Simulation summary

* Li-In compound Li2In (Cmcm): r²SCAN density of states at the Fermi energy 0.25 per eV per atom
* Tm-Au-Sn compound Tm2Au2Sn (P42/mnm): r²SCAN density of states at the Fermi energy 0.27 per eV per atom
* Cr2Pd9Zn (P4/mmm): r²SCAN density of states at the Fermi energy 1.18 per eV per atom
* lutetium iron germanide (LuFe4Ge2) (Pnnm): r²SCAN density of states at the Fermi energy 0.45 per eV per atom
* cesium manganese zirconium sulfide (CsMnZrS3) (Cmcm): r²SCAN+rVV10 density of states at the Fermi energy 0.22 per eV per atom
* LiRu2P4O14 (P-1): r²SCAN density of states at the Fermi energy 0.17 per eV per atom
* Bi4SeS2 (R-3m): r²SCAN+rVV10 density of states at the Fermi energy 0.11 per eV per atom
* Y3Rh2Ge7 (Cmmm): r²SCAN density of states at the Fermi energy 0.45 per eV per atom
* YNiTe2 (P2/m): r²SCAN+rVV10 density of states at the Fermi energy 0.42 per eV per atom
* calcium cobalt zinc phosphide (CaCoZnP) (P4/nmm): r²SCAN density of states at the Fermi energy 0.44 per eV per atom
* Sc-Ga-Sn compound Sc2GaSn (P21/m): r²SCAN density of states at the Fermi energy 0.67 per eV per atom
* Y3Ni8Sn (R3m): r²SCAN density of states at the Fermi energy 0.80 per eV per atom
* yttrium nickel germanide (Y2Ni6Ge3) (P-62m): r²SCAN density of states at the Fermi energy 0.59 per eV per atom
* Pt-Au-Ga compound Pt2AuGa (P4/mmm): r²SCAN density of states at the Fermi energy 0.23 per eV per atom
* BaRhPt2Ga4 (R-3m): r²SCAN density of states at the Fermi energy 0.55 per eV per atom
* calcium palladium zinc germanide (CaPdZnGe2) (I-4m2): r²SCAN density of states at the Fermi energy 0.29 per eV per atom
* Y3Pt3InSn2 (Amm2): r²SCAN density of states at the Fermi energy 0.35 per eV per atom
* calcium ruthenium silicide (Ca3Ru4Si4) (I-43m): r²SCAN density of states at the Fermi energy 0.24 per eV per atom
* FeOTe (Cmmm): r²SCAN density of states at the Fermi energy 0.51 per eV per atom
* Ni7AlSn2As2 (I4/mmm): r²SCAN density of states at the Fermi energy 0.39 per eV per atom
* yttrium tungsten chromium carbide (Y2WCrC3) (Cm): r²SCAN density of states at the Fermi energy 0.42 per eV per atom
* Ta-V-Ru compound TaVRu2 (P4/mmm): r²SCAN density of states at the Fermi energy 0.86 per eV per atom
* Y3Pd2Au (P4/mmm): r²SCAN density of states at the Fermi energy 0.61 per eV per atom
* zirconium ruthenium oxide (Zr6RuO) (P-1): r²SCAN density of states at the Fermi energy 0.47 per eV per atom
* Ta-W-Mo compound Ta4W3Mo4 (C2/m): r²SCAN density of states at the Fermi energy 0.44 per eV per atom
* BaRhIn (C2/m): r²SCAN density of states at the Fermi energy 0.60 per eV per atom
* Ba-Pt-In compound BaPtIn2 (Cmcm): r²SCAN density of states at the Fermi energy 0.41 per eV per atom
* Ac-Hg-Al compound AcHg2Al2 (P4/nmm): r²SCAN density of states at the Fermi energy 0.31 per eV per atom
* barium magnesium zinc antimonide (Ba2MgZnSb4) (I-4m2): r²SCAN+rVV10 density of states at the Fermi energy 0.12 per eV per atom
* calcium iridium carbide (Ca2IrC) (P4/mmm): r²SCAN density of states at the Fermi energy 0.44 per eV per atom
* CrCl2F4 (C2/m): r²SCAN+rVV10 density of states at the Fermi energy 0.47 per eV per atom
* chromium tin selenide (CrSn4Se8) (R-3m): r²SCAN+rVV10 density of states at the Fermi energy 0.29 per eV per atom